When NdCu9Sn4 (I4/mcm, No. 140) is calculated with r²SCAN (remark: 4f levels left out), the computed electronic band gap is 0.00 eV. We ran HSE06 on β-BeO and found that its computed electronic band gap is 9.14 eV. Experimentally, BeO (wurtzite, P63mc) has a band gap of 10.63 eV (77 K, direct). We ran HSE06 on KUSiO5(OH) (P2_1, No. 4) and found that its computed electronic band gap is 4.21 eV. When Ba2AuGaN (P2_1/m, No. 11) is calculated with HSE06, the computed electronic band gap is 0.00 eV. When Fr2LuAgBr6 (Fm-3m, No. 225) is calculated with HSE06, the computed electronic band gap is 4.33 eV. We ran HSE06 on Sc2FeSnC (P4/mmm, No. 123) and found that its computed electronic band gap is 0.00 eV. When PdAg3 (Pmmn, No. 59) is calculated with r²SCAN, the computed electronic band gap is 0.00 eV. We ran HSE06 on K2GeTeO6 (R3, No. 146) and found that its computed electronic band gap is 4.78 eV. We ran HSE06 on tetragonal La2CoO4 (I4/mmm, No. 139) and found that its computed electronic band gap is 2.21 eV. We ran HSE06 on GdRh3 (P6_3/mmc, No. 194) and found that its computed electronic band gap is 0.00 eV. We ran r²SCAN on Tb2Ru3Si5 (Ibam, No. 72) (remark: 4f levels left out) and found that its computed electronic band gap is 0.00 eV. When K3Nd3P4S16 (C2/c, No. 15) is calculated with HSE06 (remark: 4f levels left out), the computed electronic band gap is 3.43 eV. When CsCmS4 (P4/nbm, No. 125) is calculated with HSE06, the computed electronic band gap is 2.11 eV. We ran HSE06 on NaFeP2O7-II and found that its computed electronic band gap is 4.09 eV. When NiPd3S4 (P4_2/m, No. 84) is calculated with HSE06, the computed electronic band gap is 1.05 eV. When YSbO4 (P2_1/c, No. 14) is calculated with HSE06, the computed electronic band gap is 4.35 eV. When C10H20N4O3 (P-1) is calculated with HSE06, the computed electronic band gap is 5.47 eV. We ran r2SCAN+rVV10 on TlCaLaCl6 (P-31c, No. 163) and found that its computed electronic band gap is 4.25 eV. When Prussian blue analogue CdPd(CN)6 is calculated with HSE06, the computed electronic band gap is 5.81 eV. When Li3UTe4 (P2/c) is calculated with HSE06, the computed electronic band gap is 0.83 eV. When Ba3Au2Si4 (C2/m) is calculated with r²SCAN, the computed electronic band gap is 0.00 eV. We ran HSE06 on Ag2MoI4O14 (C2/c, No. 15) and found that its computed electronic band gap is 3.20 eV. We ran HSE06 on C18H15NO3 (P-1, No. 2) and found that its computed electronic band gap is 3.36 eV. When CaAg(SeO4)2 (C2/m) is calculated with HSE06, the computed electronic band gap is 2.06 eV. When Ca4NiAg (C2/c, No. 15) is calculated with r²SCAN, the computed electronic band gap is 0.00 eV. We ran HSE06 on Ba3CuTc2O9 (C2/m, No. 12) and found that its computed electronic band gap is 0.93 eV. When Rb2KPuBr6 (P2_1/c, No. 14) is calculated with HSE06, the computed electronic band gap is 3.58 eV. We ran HSE06 on SrAu2P4 (Fddd, No. 70) and found that its computed electronic band gap is 0.38 eV. We ran HSE06 on YPdScSe3 (Cmcm, No. 63) and found that its computed electronic band gap is 0.84 eV. We ran HSE06 on La5Y11O24 (P1, No. 1) and found that its computed electronic band gap is 5.09 eV. We ran r2SCAN+rVV10 on LaIrIn2Te (P4/mmm, No. 123) and found that its computed electronic band gap is 0.00 eV. When Ti3Ni4Bi4 (I-42m, No. 121) is calculated with HSE06, the computed electronic band gap is 0.66 eV.